Computed values

face-centered cubic Au(001) surface, 12.2-Å-thick slab / PBE / DOS within ~0.2 eV of E_F: 0.274 states/eV per atom
BaMg2 [P63/mmc] / PET-MAD-S 1.6 (machine-learned potential) / E_f: -0.1 eV/atom; vs experiment: formation enthalpy -6.4 kJ/mol (Laves phase)
Hf2O6Ti [C222], Ag-on-Hf substitution (Ag_Hf), 25% Ag doping / PW91+U / total spin magnetic moment of the cell: 1 Bohr magnetons / max. atomic spin moment m_s: 0.193 Bohr magnetons
AlInO3(100) surface [C2/m], 12.8-Å-thick slab / PBEsol+D3(BJ) (remark: doubtful: it includes the strain energy of another functional's geometry) / surface formation energy: 0.8 J/m²
AlGa3As4 [Cm], (010) surface, 9.9 Å film / PBEsol / ionisation energy: 5.2 eV
AlInB4N3P3 [Cm] / PBE+D4 (remark: doubtful: it includes the strain energy of another functional's geometry) / E_f: -0.3 eV/atom
In5PAs4 [R3m] / PET-MAD-S 1.6 (machine-learned potential) / E_f: -0.4 eV/atom
alpha-GeS, freestanding sheet, 3 monolayers / rev-vdW-DF2 / energy of cleavage: 0.5 J/m²
antifluorite Rb2Se [Fm-3m], (110) surface, 17.2 Å film / PBE+D3 (remark: doubtful: it includes the strain energy of another functional's geometry) / surface formation energy: 0.3 J/m²
IrPtSi2(010) surface [P21/m], 3.6-Å-thick slab / SevenNet-l3i5 (machine-learned potential) / surface formation energy: 1.1 J/m²
As4Ga7Sb3 [R3] / r2SCAN+SOC / atomic volume: 25 Å³/atom
ullmannite (NiSSb), Al-on-Ni substitution (Al_Ni), substitution level 1/8 / PBE / substitution energy E_sub: 0.1 eV